Calculated properties

When the Ce-Co-Ga compound CeCoGa in C2/m, monoclinic is calculated with DFT (PBEsol), the volume per atom is 18 Å^3/atom. We ran HSE06 hybrid DFT on NaSc6RuI12 in P1 and found that its calculated smallest valence-to-conduction band separation at the same k-point is 1.81 eV. We ran DFT-LDA on In₃N (indium nitride) in Imm2, orthorhombic and found that its shear modulus is 19 GPa and its modulus of elasticity in tension is 50 GPa. We ran r2SCAN meta-GGA on the Nb-Ni-Pd compound NbNi₂Pd in P2₁/m, monoclinic and found that its ρ is 9.94 g/cm3, its signed distance to the hull of all other phases (positive above) is 58 meV atom⁻¹, its atomization energy per atom is 5.24 eV atom⁻¹ and its D(E_F) is 0.38 per eV per atom. When ZrGa2Ge in Amm2 is calculated with r2SCAN meta-GGA, the E_f is -0.5 eV atom⁻¹. We ran r2SCAN meta-GGA on CsZr₉Se₁₂ (cesium zirconium selenide) in P6̄2m, hexagonal (ISPIN = 1) and found that its E_f is -1.5 eV atom⁻¹. When Mo₃SClF₂₃ in I4mm, tetragonal is calculated with optB86b-vdW, the ρ is 2.58 g/cm3 and the signed distance to the hull of all other phases (positive above) is 36 meV atom⁻¹. When CsAl₃Ge₃O₁₁ in P2₁, monoclinic is calculated with r2SCAN meta-GGA, the shear modulus is 29 GPa and the modulus of elasticity in tension is 73 GPa. When CuZn2AlTe4 in I-42m is calculated with r2SCAN+rVV10, the ρ is 5.49 g/cm3, the signed distance to the hull of all other phases (positive above) is -1 meV atom⁻¹ and the atomization energy per atom is 3.11 eV atom⁻¹. We ran r2SCAN meta-GGA on Sc₂Hf₄Ta₂C₇ (scandium hafnium tantalum carbide) in R3̄m, rhombohedral and found that its bulk modulus B is 199 GPa. We ran r2SCAN meta-GGA on Co₅NiGeSi in Pmmn, orthorhombic and found that its ρ is 8.61 g/cm3, its signed distance to the hull of all other phases (positive above) is 56 meV atom⁻¹, its atomization energy per atom is 4.73 eV atom⁻¹ and its D(E_F) is 0.65 per eV per atom. We ran r2SCAN meta-GGA on the Ta-Ir-Sn compound TaIrSn in P4̄m2, tetragonal and found that its E_f is -0.5 eV atom⁻¹. We ran r2SCAN+rVV10 on a (130)-oriented surface of Cs₄MgCd₅Te₈ (cesium magnesium cadmium telluride) in I222, orthorhombic and found that its surface energy is 0.4 J/m^2. When ScTiN2 in I41/amd is calculated with r2SCAN meta-GGA, the shear modulus is 191 GPa and the modulus of elasticity in tension is 457 GPa. We ran r2SCAN+rVV10 on LiSrCdAsS in P-3m1 and found that its net magnetization is 0.0 μB per atom. We ran r2SCAN+rVV10 on BiIn₂O₃F₃ in P2/c, monoclinic and found that its bulk modulus B is 94 GPa.